Simulation summary

[PBEsol + transition-state theory with r2SCAN vibrations] hafnium monosilicide in No. 62, Si_{i} (remark: the same calculation in r2SCAN missed its lab check on diffusion in compounds): log10 of the defect's own diffusion coefficient in cm²/s at 300 °C (along a) = -11.5